DFT results

Formula; System; Method; Remark; Result
reaction Ta(CH3NCH2)(N(CH3)2)4* → Ta(N(CH3)2)4* + CH3NCH2* on N-terminated ε-TaN(10-11); -; harmonic transition-state theory on optB88-vdW//rev-vdW-DF2; the same calculation in rev-vdW-DF2 missed its lab check on barriers; "log₁₀ of the forward rate constant kf (s⁻¹) at 200 °C 10.7; log₁₀ of the forward rate constant kf (s⁻¹) at 300 °C 11.2; log₁₀ of the forward rate constant kf (s⁻¹) at 400 °C 11.5; log10 of the backward rate constant in site⁻¹ s⁻¹ at 300 °C and unit coverages -8.5"
dissociation of adsorbed Rh(CO) into Rh* and CO* on Rh(100); -; harmonic transition-state theory on RPBE//rev-vdW-DF2; -; "log₁₀ of the forward rate constant kf (s⁻¹) at 200 °C 11.7; log₁₀ of the forward rate constant kf (s⁻¹) at 300 °C 11.9; log₁₀ of the forward rate constant kf (s⁻¹) at 400 °C 12.1; log10 of the backward rate constant in site⁻¹ s⁻¹ at 300 °C and unit coverages 10.0"
CH3CH(CH3)NC(CH)NCH(CH3)CH3(ads) → CH3CH(CH3)NC(C)NCH(CH3)CH3(ads) + H(ads) on CoSi2(110) with mixed Co/Si termination; -; harmonic transition-state theory on r²SCAN+rVV10//rev-vdW-DF2; the same calculation in rev-vdW-DF2 missed its lab check on barriers; "log₁₀ of the forward rate constant kf (s⁻¹) at 200 °C 9.5; log₁₀ of the forward rate constant kf (s⁻¹) at 300 °C 10.2; log₁₀ of the forward rate constant kf (s⁻¹) at 400 °C 10.7; log10 of the backward rate constant in site⁻¹ s⁻¹ at 300 °C and unit coverages 9.1"
the reaction P(CH3)2* → PCH3* + CH3* on Al/Cu-terminated η2-CuAl(001) (axes b < c < a); -; harmonic transition-state theory on rev-vdW-DF2; this method missed its lab check on barriers; "log₁₀ of the forward rate constant kf (s⁻¹) at 200 °C -5.1; log₁₀ of the forward rate constant kf (s⁻¹) at 300 °C -1.9; log₁₀ of the forward rate constant kf (s⁻¹) at 400 °C 0.4; log10 of the backward rate constant in site⁻¹ s⁻¹ at 300 °C and unit coverages -4.7"
the reaction AlH(CH3)2* → Al(CH3)2* + H* on Al-terminated θ-CuAl2(001) precovered with 2.2 Me-amd per nm²; 1.83 nm² cell, Me-amd: N,N'-dimethylacetamidinate; harmonic transition-state theory on r²SCAN+rVV10//rev-vdW-DF2; "the same calculation in rev-vdW-DF2 missed its lab check on clean surfaces' barriers; the layer has a lower arrangement that the search missed"; "log₁₀ of the forward rate constant kf (s⁻¹) at 200 °C 5.7; log₁₀ of the forward rate constant kf (s⁻¹) at 300 °C 6.9; log₁₀ of the forward rate constant kf (s⁻¹) at 400 °C 7.8; log10 of the backward rate constant in site⁻¹ s⁻¹ at 300 °C and unit coverages 11.2; log10 of the probability of reaction per impinging gas molecule at 300 °C, provided the layer does not block it 0.0"
SiCl4* → SiCl3* + Cl* on Co/Si-terminated CoSi(100) with 1.9 Cp/nm² preadsorbed; 1.56 nm² of surface per periodic cell; harmonic transition-state theory on r²SCAN+rVV10//rev-vdW-DF2; "the same calculation in rev-vdW-DF2 missed its lab check on clean surfaces' barriers; DFT didn't follow the whole path; the slab's lower magnetic state isn't used; may be too fast, as any rise to the separated fragments isn't counted"; "log₁₀ of the forward rate constant kf (s⁻¹) at 200 °C 8.0; log₁₀ of the forward rate constant kf (s⁻¹) at 300 °C 8.8; log₁₀ of the forward rate constant kf (s⁻¹) at 400 °C 9.4"
reaction IrCp(CO)2* → IrCp(CO)* + CO* on Ir(111) precovered with 1.9 (Cp) per nm²; 1.61 nm² of surface per periodic cell; harmonic transition-state theory on optB88-vdW//rev-vdW-DF2; "the same calculation in rev-vdW-DF2 missed its lab check on clean surfaces' barriers; an adsorbate's ring lies on the surface, and has nearly left its metal; the layer has a lower arrangement that the search missed; may be too fast, as any rise to the separated fragments isn't counted"; "log₁₀ of the forward rate constant kf (s⁻¹) at 200 °C 13.0; log₁₀ of the forward rate constant kf (s⁻¹) at 300 °C 13.1; log₁₀ of the forward rate constant kf (s⁻¹) at 400 °C 13.1"
elementary step Si2H6(ads) + Cl(ads) → SiH3SiH2(ads) + HCl(ads) on tetragonal MoSi2(112) (Si termination) precovered with 4.8 Cl nm⁻²; 1.24 nm² of surface per periodic cell; harmonic transition-state theory on RPBE//rev-vdW-DF2; "the surface itself rearranges; the layer rearranges into a higher form than its reference, and a lower one may exist"; "common logarithm of the rate constant of the forward reaction in s⁻¹ per site, at 200 °C and unit coverages -1.6; common logarithm of the rate constant of the forward reaction in s⁻¹ per site, at 300 °C and unit coverages 0.9; common logarithm of the rate constant of the forward reaction in s⁻¹ per site, at 400 °C and unit coverages 2.7; log10 of the backward rate constant in site⁻¹ s⁻¹ at 300 °C and unit coverages 6.4"
splitting of CH3N(CH3)CH2CH2NCH* into CH3N(CH3)CH2CH2N* and CH* on the Ni2Al3(10-11) surface with aluminum as the outermost layer; -; harmonic transition-state theory on rev-vdW-DF2; this method missed its lab check on barriers; "log₁₀ of the forward rate constant kf (s⁻¹) at 200 °C 0.1; log₁₀ of the forward rate constant kf (s⁻¹) at 300 °C 2.4; log₁₀ of the forward rate constant kf (s⁻¹) at 400 °C 4.1; log10 of the backward rate constant in site⁻¹ s⁻¹ at 300 °C and unit coverages -10.8"
C2H2(ads) → CHC(ads) + H(ads) on Al-terminated D023-ZrAl3(110); -; harmonic transition-state theory on r²SCAN+rVV10//rev-vdW-DF2; the same calculation in rev-vdW-DF2 missed its lab check on barriers; "log₁₀ of the forward rate constant kf (s⁻¹) at 200 °C -4.8; log₁₀ of the forward rate constant kf (s⁻¹) at 300 °C -1.6; log₁₀ of the forward rate constant kf (s⁻¹) at 400 °C 0.7; log10 of the backward rate constant in site⁻¹ s⁻¹ at 300 °C and unit coverages 5.6; log10 of the probability of reaction per surface impingement from the gas at 300 °C 0.0"
conversion of adsorbed CH3CH2I to adsorbed CH3CHI plus adsorbed hydrogen on Ru(0001) covered beforehand by 1.3 COD per nm²; 1.59 nm² cell, cod: 1,5-cyclooctadiene; harmonic transition-state theory on rev-vdW-DF2; "this method missed its lab check on clean surfaces' barriers; a lower path, on which other bonds change too, may exist; may be too fast, as any rise to the separated fragments isn't counted; a reactant or product has no intact minimum; further bonds break past the saddle"; "log₁₀ of the forward rate constant kf (s⁻¹) at 200 °C 4.9; log₁₀ of the forward rate constant kf (s⁻¹) at 300 °C 6.2; log₁₀ of the forward rate constant kf (s⁻¹) at 400 °C 7.2"
reaction Mo((CH3)3CN)2Cl2* → Mo((CH3)3CN)Cl2* + (CH3)3CN* on Mo(110) precovered with 2.3 (CH3)3CN per nm²; 1.75 nm² of surface per periodic cell; harmonic transition-state theory on RPBE//rev-vdW-DF2; "it may split as it lands; the barrier may be too high, as the path starts above the reactants' lowest state; may be too fast, as any rise to the separated fragments isn't counted; the reactant is unbound in this method, so this means little"; "log₁₀ of the forward rate constant kf (s⁻¹) at 200 °C -9.1; log₁₀ of the forward rate constant kf (s⁻¹) at 300 °C -5.4; log₁₀ of the forward rate constant kf (s⁻¹) at 400 °C -2.8"
chlorine transfer to the surface (SiHCl3* → SiHCl2* + Cl*) on Si-terminated C54-TiSi2(111) with an initial I adatom density of 5.9 nm⁻²; 1.36 nm² of surface per periodic cell; harmonic transition-state theory on RPBE//rev-vdW-DF2; "the layer has a lower arrangement that the search missed; the surface itself rearranges; only an estimate, as no saddle converged; the reactant is unbound in this method, so this means little"; "log₁₀ of the forward rate constant kf (s⁻¹) at 200 °C -16.7; log₁₀ of the forward rate constant kf (s⁻¹) at 300 °C -11.8; log₁₀ of the forward rate constant kf (s⁻¹) at 400 °C -8.4"
the reaction Hf(NH3)Cl3* → Hf(NH3)Cl2* + Cl* on Hf/N-terminated HfN(100); -; harmonic transition-state theory on optB88-vdW//rev-vdW-DF2; the same calculation in rev-vdW-DF2 missed its lab check on barriers; "log₁₀ of the forward rate constant kf (s⁻¹) at 200 °C 8.2; log₁₀ of the forward rate constant kf (s⁻¹) at 300 °C 8.9; log₁₀ of the forward rate constant kf (s⁻¹) at 400 °C 9.4; log10 of the backward rate constant in site⁻¹ s⁻¹ at 300 °C and unit coverages 8.4"
EtCp–SiH3 bond breaking, cyclo[C(CH2CH3)(SiH3)CHCHCHCH]* → (EtCp)* + SiH3*, on Ni/Si-terminated NiSi (010) (lattice parameters b < a < c); -; harmonic transition-state theory on optB88-vdW//rev-vdW-DF2; the same calculation in rev-vdW-DF2 missed its lab check on barriers; "log₁₀ of the forward rate constant kf (s⁻¹) at 200 °C 0.3; log₁₀ of the forward rate constant kf (s⁻¹) at 300 °C 2.6; log₁₀ of the forward rate constant kf (s⁻¹) at 400 °C 4.3; log10 of the probability of reaction per surface impingement from the gas at 300 °C 0.0"
surface AlH(CH3)2 splitting into AlH(CH3) and CH3, all adsorbed, on Al/Ni-terminated NiAl(110) precovered with 7.5 CH3 per nm²; 0.94 nm² of surface per periodic cell; harmonic transition-state theory on optB88-vdW//rev-vdW-DF2; "the same calculation in rev-vdW-DF2 missed its lab check on clean surfaces' barriers; the layer rearranges into a lower form than its reference; an adsorbed state may be short-lived; the barrier may be far too high, as the path may not begin at the reactant's lowest pose; counts from the reactant's rearranged layer; the top may be too high, as its layer is in a higher form than the reactant's"; "log₁₀ of the forward rate constant kf (s⁻¹) at 200 °C 5.7; log₁₀ of the forward rate constant kf (s⁻¹) at 300 °C 7.0; log₁₀ of the forward rate constant kf (s⁻¹) at 400 °C 7.8"
CH3NH2(ads) → CH2NH2(ads) + H(ads) on Ti5Si3(0001) with mixed Si/Ti termination; -; harmonic transition-state theory on rev-vdW-DF2; "this method missed its lab check on barriers; the program warned about an electronic state"; "log₁₀ of the forward rate constant kf (s⁻¹) at 200 °C 8.4; log₁₀ of the forward rate constant kf (s⁻¹) at 300 °C 9.1; log₁₀ of the forward rate constant kf (s⁻¹) at 400 °C 9.6; log10 of the backward rate constant in site⁻¹ s⁻¹ at 300 °C and unit coverages -6.4; log10 of the probability of reaction per surface impingement from the gas at 300 °C 0.0"
surface reaction SiH2Cl2* → SiH2Cl* + Cl* on the (110) face of CsCl-type RuSi with mixed Ru–Si termination and 3.1 preadsorbed PF3 per nm²; 0.97 nm² of surface per periodic cell; harmonic transition-state theory on RPBE//rev-vdW-DF2; "it may split as it lands; the barrier may be too high, as the path starts above the reactants' lowest state"; "log₁₀ of the forward rate constant kf (s⁻¹) at 200 °C 1.4; log₁₀ of the forward rate constant kf (s⁻¹) at 300 °C 3.4; log₁₀ of the forward rate constant kf (s⁻¹) at 400 °C 4.7"
the reaction Mo(NH3)Cp2* → Mo(NH3)(Cp)* + (Cp)* on Mo/N-terminated β-Mo2N(001); -; harmonic transition-state theory on r²SCAN+rVV10//rev-vdW-DF2; "the same calculation in rev-vdW-DF2 missed its lab check on barriers; an adsorbate's ring lies on the surface, and has nearly left its metal; the barrier may be far too high, as the path may not begin at the reactant's lowest pose; no saddle was found on the path"; "log₁₀ of the forward rate constant kf (s⁻¹) at 200 °C 6.8; log₁₀ of the forward rate constant kf (s⁻¹) at 300 °C 8.2; log₁₀ of the forward rate constant kf (s⁻¹) at 400 °C 9.2"
*Al(CH3)3 decomposition to *Al(CH3)2 + *CH3 over the Al-terminated (110) facet of Al3Ti already covered by 6.4 I adatoms per nm²; 1.4 nm² of surface per periodic cell; harmonic transition-state theory on optB88-vdW//rev-vdW-DF2; "the same calculation in rev-vdW-DF2 missed its lab check on clean surfaces' barriers; the layer has a lower arrangement that the search missed; the layer rearranges into a higher form than its reference, and a lower one may exist"; "log₁₀ of the forward rate constant kf (s⁻¹) at 200 °C -0.3; log₁₀ of the forward rate constant kf (s⁻¹) at 300 °C 1.7; log₁₀ of the forward rate constant kf (s⁻¹) at 400 °C 3.0; log10 of the probability of reaction per impinging gas molecule at 300 °C, provided the layer does not block it -10.0"
the reaction NH* + O* → OH* + N* on Pt(111); -; harmonic transition-state theory on rev-vdW-DF2; this method missed its lab check on barriers; "common logarithm of the rate constant of the forward reaction in s⁻¹ per site, at 200 °C and unit coverages -2.1; common logarithm of the rate constant of the forward reaction in s⁻¹ per site, at 300 °C and unit coverages 0.6; common logarithm of the rate constant of the forward reaction in s⁻¹ per site, at 400 °C and unit coverages 2.5; log10 of the backward rate constant in site⁻¹ s⁻¹ at 300 °C and unit coverages 3.3"
reaction Si3H8* + F* → SiH3SiH2SiH2* + HF* on Si-terminated IrSi(011) (axes b < a < c) precovered with 5.1 F per nm²; 1.57 nm² of surface per periodic cell; harmonic transition-state theory on rev-vdW-DF2; "this method missed its lab check on clean surfaces' barriers; an adsorbed state may be short-lived; it may split as it lands; the surface itself rearranges; the layer rearranges into a higher form than its reference, and a lower one may exist; the barrier may be too high, as the path starts above the reactants' lowest state; only an estimate, as no saddle converged; further bonds break past the saddle"; "common logarithm of the rate constant of the forward reaction in s⁻¹ per site, at 200 °C and unit coverages 1.9; common logarithm of the rate constant of the forward reaction in s⁻¹ per site, at 300 °C and unit coverages 3.6; common logarithm of the rate constant of the forward reaction in s⁻¹ per site, at 400 °C and unit coverages 4.8"
the reaction Al(N(CH3)2)* → Al* + N(CH3)2* on Al/Rh-terminated RhAl(110) precovered with 4.0 Cl per nm²; 1.01 nm² cell; harmonic transition-state theory on r²SCAN+rVV10//rev-vdW-DF2; "the same calculation in rev-vdW-DF2 missed its lab check on clean surfaces' barriers; the barrier may be too high, as the path starts above the reactants' lowest state; the layer rearranges into a higher form than its reference, and a lower one may exist"; "log₁₀ of the forward rate constant kf (s⁻¹) at 200 °C -8.4; log₁₀ of the forward rate constant kf (s⁻¹) at 300 °C -4.9; log₁₀ of the forward rate constant kf (s⁻¹) at 400 °C -2.4"
surface step Al(N(CH3)2)(EtCp)* → Al(EtCp)* + N(CH3)2* on the Al/Ru-terminated RuAl(110) surface; -; harmonic transition-state theory on RPBE//rev-vdW-DF2; an adsorbate's ring lies on the surface, and has nearly left its metal; "log₁₀ of the forward rate constant kf (s⁻¹) at 200 °C 6.5; log₁₀ of the forward rate constant kf (s⁻¹) at 300 °C 7.7; log₁₀ of the forward rate constant kf (s⁻¹) at 400 °C 8.7"
Si3H8* → SiH3SiHSiH3* + H* over Si-terminated NiSi2(111) in the presence of 7.8 CO per nm²; 1.15 nm² of surface per periodic cell; harmonic transition-state theory on rev-vdW-DF2; "this method missed its lab check on clean surfaces' barriers; the surface itself rearranges; the layer rearranges into a lower form than its reference; an adsorbed state may be short-lived; the layer has a lower arrangement that the search missed; counts from the reactant's rearranged layer; the top may be too high, as its layer is in a higher form than the reactant's; the layer is metastable"; "log₁₀ of the forward rate constant kf (s⁻¹) at 200 °C 6.1; log₁₀ of the forward rate constant kf (s⁻¹) at 300 °C 7.1; log₁₀ of the forward rate constant kf (s⁻¹) at 400 °C 7.8"
reaction ScCp3* + H* → ScCp2* + CpH* on Sc/Si-terminated ScSi(010) (axes c < a < b); -; harmonic transition-state theory on optB88-vdW//rev-vdW-DF2; "the same calculation in rev-vdW-DF2 missed its lab check on barriers; an adsorbate's ring lies on the surface, and has nearly left its metal; the barrier may be far too high, as the path may not begin at the reactant's lowest pose; only an estimate, as no saddle converged"; "common logarithm of the rate constant of the forward reaction in s⁻¹ per site, at 200 °C and unit coverages 4.0; common logarithm of the rate constant of the forward reaction in s⁻¹ per site, at 300 °C and unit coverages 5.7; common logarithm of the rate constant of the forward reaction in s⁻¹ per site, at 400 °C and unit coverages 6.9"
HfSi(210) surface reaction CH3CHCHC* → CH2CHCHC* + H* (Si-terminated slab, cell edges b < c < a); -; harmonic transition-state theory on rev-vdW-DF2; this method missed its lab check on barriers; "log₁₀ of the forward rate constant kf (s⁻¹) at 200 °C 4.4; log₁₀ of the forward rate constant kf (s⁻¹) at 300 °C 5.8; log₁₀ of the forward rate constant kf (s⁻¹) at 400 °C 6.8; log10 of the backward rate constant in site⁻¹ s⁻¹ at 300 °C and unit coverages 7.9"